Computed values

When CdMg2Cu3P4 (space group P-42m, #111) is calculated with TPSS (remark: doubtful: it includes the strain energy of another functional's geometry), the E_form is -0.04 eV/atom.